formula, symmetry, system, functional, remark, result
ordered Hf₀.₅Zr₀.₅O₂, Pc, "La atom occupying a Hf lattice site, polar orthorhombic phase, Hf and Zr in alternate (001) planes, charge +1, spin 1, about C1 symmetry, nucleus: Zr with 7 O at 2.03 to 2.28 Å, 7.62 Å from the atom with the most spin", r2SCAN on HSE06 geometries, "a lower, rearranged state exists; the defect's images may have set the spin's place", quadrupole coupling eQVzz/h of ⁹¹Zr 23.1 MHz; net spin on the atom (in its Voronoi cell) 0.007 electrons
monoclinic ZrO₂, -, "La atom occupying a Zr lattice site, charge +2, spin 3/2, about C1 symmetry, nucleus: Zr with 7 O at 2.03 to 2.33 Å, 5.72 Å from the atom with the most spin", hybrid DFT (HSE06), "a lower, rearranged state exists", quadrupole coupling eQVzz/h of ⁹¹Zr 25.8 MHz; field-gradient asymmetry η 0.85; net spin on the atom (in its Voronoi cell) 0.005 electrons; net s spin on the atom (in its PAW sphere) 0.001 electrons; net p spin on the atom (in its PAW sphere) 0.002 electrons; net d spin on the atom (in its PAW sphere) 0.001 electrons